Simulation summary

Task: estimate the HSE06 result for the (Y_Al–Y_Al) defect complex in alpha-Al2O3 (#167) (charge +2, spin 1, about C1 symmetry, nucleus: O with 3 Al at 1.87 to 2.02 Å, with the most spin).
Answer: isotropic ¹⁷O hyperfine coupling a -22.5 MHz, axial ¹⁷O hyperfine coupling b (A∥ = a + 2b) -54.7 MHz, quadrupole coupling eQVzz/h of ¹⁷O -11.7 MHz, field-gradient asymmetry η 0.27, net spin on the atom (in its Voronoi cell) 0.684 electrons and net s spin on the atom (in its PAW sphere) 0.011 electrons

Task: estimate the r2SCAN on HSE06 geometries result for the point defect Ag_Hf in monoclinic HfO2 (#14) (charge -2, spin 1/2, about C1 symmetry, nucleus: O with 3 Hf at 2.08 to 2.20 Å and 1 Ag at 2.13 Å, 2.13 Å from the atom with the most spin) (remark: in a test radical the isotropic part was over 25% off the all-electron value).
Answer: isotropic ¹⁷O hyperfine coupling a -39.9 MHz and axial ¹⁷O hyperfine coupling b (A∥ = a + 2b) -13.6 MHz

Task: estimate the HSE06 result for Ga on Zr's site in monoclinic ZrO2 (P21/c) (charge 0, spin 1/2, about C1 symmetry, nucleus: O with 3 Zr at 2.03 to 2.18 Å, 2.93 Å from the atom with the most spin) (remark: a lower, rearranged state exists).
Answer: isotropic ¹⁷O hyperfine coupling a -4.07 MHz, axial ¹⁷O hyperfine coupling b (A∥ = a + 2b) -4.39 MHz, quadrupole coupling eQVzz/h of ¹⁷O -0.96 MHz, field-gradient asymmetry η 0.57, net spin on the atom (in its Voronoi cell) 0.024 electrons and net s spin on the atom (in its PAW sphere) 0.001 electrons

Task: estimate the HSE06 result for the (Fe_Ga–Mg_Ga) defect complex in monoclinic Ga2O3 (charge +1, spin 3/2, on the Ga site with 6 O at a mean 2.00 Å and the Ga site with 6 O at a mean 2.00 Å, about C1 symmetry, nucleus: O with 1 Fe at 1.86 Å and 2 Ga at 1.89 to 1.91 Å, 1.86 Å from the atom with the most spin) (remark: the ground state is unsure).
Answer: isotropic ¹⁷O hyperfine coupling a -6.61 MHz, axial ¹⁷O hyperfine coupling b (A∥ = a + 2b) -4.75 MHz, quadrupole coupling eQVzz/h of ¹⁷O 7.20 MHz, field-gradient asymmetry η 0.83, net spin on the atom (in its Voronoi cell) 0.038 electrons and net s spin on the atom (in its PAW sphere) 0.002 electrons

Q: What does HSE06 give for the (Al_Hf–Y_Zr) defect complex in ordered Hf0.5Zr0.5O2 (#7) (polar orthorhombic phase, Hf and Zr in alternate (001) planes, charge -1, spin 1/2, about C1 symmetry, nucleus: O with 2 Hf at 2.02 to 2.22 Å and 1 Zr at 2.18 Å, 2.59 Å from the atom with the most spin) (remark: this charge is never the stable one)?
A: The isotropic ¹⁷O hyperfine coupling a is -15.1 MHz, the axial ¹⁷O hyperfine coupling b (A∥ = a + 2b) is -12.5 MHz, the quadrupole coupling eQVzz/h of ¹⁷O is 1.74 MHz, the field-gradient asymmetry η is 0.59, the net spin on the atom (in its Voronoi cell) is 0.071 electrons and the net s spin on the atom (in its PAW sphere) is 0.002 electrons.